DFT results

Crystal & Space group & System & Method & Remark & Result \\
\hline
Al3 Ga2 Zr1 & - & (001) slab, thickness t ≈ 12 Å (ordered-cell indices) & hybrid DFT (HSE06) & - & near-Fermi-level density of states (DOS, window half-width ≈ 0.2 eV) 0.270 states/eV per atom \\
Au3 Bi2 Sn2(110) surface & C2/m, #12 & 4.0 Å thick film & DFT (r2SCAN) & doubtful & near-Fermi-level density of states (DOS, window half-width ≈ 0.2 eV) 0.398 states/eV per atom \\
InAu3Sn & Pmmn & (100) surface, 5.5 Å film & BLYP & doubtful & near-Fermi-level density of states (DOS, window half-width ≈ 0.2 eV) 0.461 states/eV per atom \\
Fe2 Pt3(010) surface & Fdd2, #43 & 12.9 Å thick film & DFT-PBEsol & doubtful: the cells may differ in a second way, such as a distortion that only some of them made, so their differences needn't come from the stated change & near-Fermi-level density of states (DOS, window half-width ≈ 0.2 eV) 0.898 states/eV per atom; spin polarization ratio near the Fermi energy -52.21 %; largest atomic spin magnetic moment 3.179 Bohr magnetons \\
Au3 Ti2 & P4/nmm, #129 & - & DFT (r2SCAN) & - & near-Fermi-level density of states (DOS, window half-width ≈ 0.2 eV) 0.456 states/eV per atom; spin polarization ratio near the Fermi energy 17.86 %; largest atomic spin magnetic moment 0.447 Bohr magnetons \\
Co1 Fe5 Pt4 & Pmmm, #47 & - & hybrid DFT (HSE06) & - & near-Fermi-level density of states (DOS, window half-width ≈ 0.2 eV) 0.349 states/eV per atom; spin polarization ratio near the Fermi energy -46.87 %; largest atomic spin magnetic moment 3.478 Bohr magnetons \\
Ca1 In2 Pd1(001) surface & Cmcm, #63 & 15.5 Å thick film & r²SCAN+SOC & - & near-Fermi-level density of states (DOS, window half-width ≈ 0.2 eV) 0.518 states/eV per atom \\
Ta3Ge2 & P4/mbm & (100) surface, 13.6 Å film & DFT (r2SCAN) & - & near-Fermi-level density of states (DOS, window half-width ≈ 0.2 eV) 0.438 states/eV per atom \\
Ge1 Si1 Sn1 & Imma, #74 & - & DFT-PBEsol & - & near-Fermi-level density of states (DOS, window half-width ≈ 0.2 eV) 0.074 states/eV per atom \\
Fe3 Ni3 Pt1(100) surface & I4mm, #107 & 5.1 Å thick film & DFT (r2SCAN) & doubtful: the cells may differ in a second way, such as a distortion that only some of them made, so their differences needn't come from the stated change & near-Fermi-level density of states (DOS, window half-width ≈ 0.2 eV) 0.782 states/eV per atom; spin polarization ratio near the Fermi energy -57.26 % \\
In2 Ir2 La1 & I4/mmm, #139 & - & r²SCAN+SOC & - & near-Fermi-level density of states (DOS, window half-width ≈ 0.2 eV) 0.646 states/eV per atom \\
Ca1 Hg1 Sn1(10-10) surface & P63mc, #186 & 16.6 Å thick film & DFT (r2SCAN) & - & near-Fermi-level density of states (DOS, window half-width ≈ 0.2 eV) 0.311 states/eV per atom \\
Au1 Mg1 Pd1 Y1 & F-43m, #216 & - & r²SCAN+SOC & - & near-Fermi-level density of states (DOS, window half-width ≈ 0.2 eV) 0.507 states/eV per atom; average electron speed at the Fermi level 6.960 10⁵ m/s \\
RuN2 & Pnnm & (100) surface, 8.1 Å film & TM & - & near-Fermi-level density of states (DOS, window half-width ≈ 0.2 eV) 0.468 states/eV per atom \\
Ni2 Pd1 Pt1 & - & (11-20) slab, thickness: approx. 8 Å & hybrid DFT (HSE06) & - & near-Fermi-level density of states (DOS, window half-width ≈ 0.2 eV) 0.266 states/eV per atom; spin polarization ratio near the Fermi energy -24.70 %; largest atomic spin magnetic moment 1.266 Bohr magnetons \\
Pd2 Pt7 & P-31m, #162 & - & DFT (r2SCAN) & - & near-Fermi-level density of states (DOS, window half-width ≈ 0.2 eV) 1.800 states/eV per atom \\
Ga1 In2 La3 & P-3m1, #164 & - & DFT (r2SCAN) & - & near-Fermi-level density of states (DOS, window half-width ≈ 0.2 eV) 0.458 states/eV per atom \\
Ta3 Te4(0001) surface & P63/m, #176 & 3.6 Å thick film & hybrid DFT (HSE06) & - & near-Fermi-level density of states (DOS, window half-width ≈ 0.2 eV) 0.565 states/eV per atom \\
Ca3 Si4 Zn2(010) surface & C2/m, #12 & 6.1 Å thick film & r²SCAN+rVV10 & doubtful: the cell's symmetry or starting geometry may have kept it from a lower structure & near-Fermi-level density of states (DOS, window half-width ≈ 0.2 eV) 0.391 states/eV per atom \\
In1 N1 Ti3 & C2/m, #12 & - & r²SCAN+SOC & - & near-Fermi-level density of states (DOS, window half-width ≈ 0.2 eV) 0.617 states/eV per atom \\
Au2 La1 & - & (110) slab, thickness of about 8 Å, with substitution of the outermost Au by Ag & hybrid DFT (HSE06) & - & near-Fermi-level density of states (DOS, window half-width ≈ 0.2 eV) 0.638 states/eV per atom \\
Zr3VTe8 & R-3m & sheet, 1 layer & r²SCAN+D3(BJ) & - & near-Fermi-level density of states (DOS, window half-width ≈ 0.2 eV) 0.391 states/eV per atom \\
Mo2 V1 & - & (010) slab, approx. thickness: 11 Å, orientation: {110} (parent cubic basis), substitution: Cr for outermost V & DFT-PBEsol & - & near-Fermi-level density of states (DOS, window half-width ≈ 0.2 eV) 0.829 states/eV per atom \\
MgLa2N2 & I4/mmm & (110) surface, 10.6 Å film & HISS+SOC & - & near-Fermi-level density of states (DOS, window half-width ≈ 0.2 eV) 0.244 states/eV per atom \\